Calculated properties

At the DFT (LDA) level, the neutral point defect V_Nb in NbLiO2 (P63/mmc) (calculated in a cell of 32 atoms) (remark: doubtful) shows a net spin moment of the cell of 0.117 μB and a largest spin moment on one atom of 0.014 μB.
According to DFT-PBEsol, pretulite (ScPO4) has a lattice constant a of 6.585 Å, a lattice constant c of 5.787 Å, a density of 3.704 g/cm³, a mean distance to the nearest neighbour of 1.646 Å and a mean distance from Sc to its 8 nearest neighbours of 2.201 Å. Experimentally, it has a = 6.578, c = 5.79 Å (tetragonal) and a density of 3.7 g/cm³ (tetragonal).
According to DFT-r2SCAN, a (0001) slab of beta-MoSi2 (P6222) (t_film = 4.4 Å) has a work function of 4.17 eV. In the lab, MoSi2 (I4/mmm) shows a work function of 4.5 eV (approximate mid-value of reported values).
According to PW91, the neutral point defect V_Pb (site 1 of 4) in SnPb4S4Te (Cm) (calculated in a cell of 30 atoms) (remark: doubtful) has a computed gap between filled and empty levels of 0.000 eV.